(110) cubic TaFeRhZn surface [No. 216], 8.5 Å thick layer; DFT (PBEsol); density of states within about 0.2 eV of the Fermi level 0.702 states/eV per atom; spin polarisation near the Fermi level -40.82 %; largest spin moment on one atom 1.655 μB
tetragonal TiWCo3Al3 [No. 115], neutral V_Ti center, relative to the pure elements, supercell of 32 atoms; r2SCAN+rVV10 (remark: doubtful: it includes the strain energy of another functional's geometry); defect formation energy 2.72 eV
(100) tetragonal ordered SrMg0.5Zn0.5Bi2 surface [No. 119], 4.5 Å thick layer; r2SCAN meta-GGA; mean distance to the nearest neighbour 2.990 Å; distance between the film's outermost nuclei 6.728 Å; shortest distance between two atoms 2.735 Å
monoclinic MgInF5 [No. 15]; r2SCAN meta-GGA; lattice constant a 8.658 Å; lattice constant b 6.376 Å; lattice constant c 7.271 Å
(11-20) rhombohedral ZnHfN2 surface [No. 166], 8.3 Å thick layer; vdW-DF3-opt1; electron affinity 3.14 eV
hexagonal Ti5P3 [No. 193], neutral V_Ti center (8-fold site), periodic cell with 32 atoms; r2SCAN+D3(BJ)-ATM; density of states within about 0.4 eV of the Fermi level 0.789 states/eV per atom
tetragonal TiNi12Sb3 [No. 123], Au_Ni center (site 2 of 5), 8.33% Au-doped; PBEsol+DMFT; largest lasting moment of a d shell in the paramagnet 0.116 μB; largest instantaneous moment of a d shell 1.598 μB
monoclinic KAs2 [No. 12], Cs_K center, on 1 of 12 sublattice sites; PET-MAD-S 1.6 (machine-learned potential); substitution energy 0.06 eV